Simulation summary

Ag1 Au1 Cu2 Sn2 (P4/mmm), superlattice, 2/2 stacking / DFT-PBEsol / computed Eg 0.00 eV
Al1 Cs1 F4 (I-4m2) / DFT-PBEsol / directional harmonic mean hole mass ⟨1/mh*⟩⁻¹ 5.029 m0
BiSbSTe2, sheet / r²SCAN+D4 (remark: doubtful: it includes the strain energy of another functional's geometry) / enthalpy of formation -0.23 eV/atom
S2 W1, two-dimensional crystal, bilayer, one layer rotated by 180°, S directly above W / r²SCAN+rVV10 / a-axis length 3.173 Å / mean nearest-neighbour distance 2.408 Å / vertical distance between the top and bottom atoms 9.396 Å / spacing d between monolayer centers in the bilayer 6.269 Å
InS, sheet, two layers, turned 180°, S over a hollow / r²SCAN+D3(BJ) / electron affinity χ 4.61 eV
BaSrTi2O6 (P4/mmm), 1 + 1 superlattice / GLLB-SC / computed Eg 3.81 eV; vs observed: Ba0.5Sr0.5TiO3 (alloy, Pm-3m): optical gap 3.05 eV (film, spin-coated at 5500 rpm on Si(100), annealed 850 C, reflectance Tauc plot)
Pt1 Se2, two-dimensional crystal, 2L, θ = 0°, Se aligned over a deeper Se atom / PBE+D3(BJ) / electron affinity χ 4.58 eV
Sc2Nb2AuAg (Cm) / DFT-PBE / atomic volume 19.3 Å^3/atom
Se2 Ti1, two-dimensional crystal, bilayer, one layer rotated by 180°, Se directly above Ti / PET-OMat-S+D3(BJ) (machine-learned potential) / binding energy per unit area between the two layers 0.443 J m⁻²
Al1 In2 N1 Sb2 (I-4m2) / PBE+SOC (remark: doubtful: the average over energy may be far from the value at the Fermi level itself, and can even change the other way) / DOS near EF (about ±0.4 eV) 0.260 states/eV per atom
Ge2SnSiO8 (P1), 1 + 1 superlattice / MACE-MPA-0+D3(BJ) (machine-learned potential) / enthalpy of formation -2.03 eV/atom
LaY2AlO6 (R3) / DFT-PBEsol / atomic volume 13.4 Å^3/atom
ordered In0.5Ga0.5BPSb (P3m1), superlattice, 2/2 stacking / DFT (LDA) / enthalpy of formation 0.07 eV/atom
O8 Ti1 V2 W1 (P2), superlattice, 1/1 stacking / SCAN / maximum local spin moment 1.804 Bohr magnetons
ordered GaSe0.5S0.5, two-dimensional crystal, 180°-twisted bilayer with S in the hollow position / PBE+D3(BJ) / computed Eg 1.66 eV
As2 Cd1 (I4122) / HSE03 / computed Eg 0.78 eV; vs observed: band gap 1.0 eV (tetragonal)